First-principles data

compound & symmetry & system & method & computed band gap [eV] \\
\hline
Mo1 Nb1 W4 (100) surface & C2/m & 11.7 Å film & r2SCAN+SOC & 0.00 \\
C1 N1 Sc4 (010) surface & C2/m & 6.5 Å film & HSE06 hybrid DFT & 0.00 \\
CaCuAl & Pnma & (100) surface, 3.5 Å film & HSE06 hybrid DFT & 0.00 \\
SrScPt2Zn & I-4m2 & (100) surface, 10.4 Å film & HSE06 hybrid DFT & 0.00 \\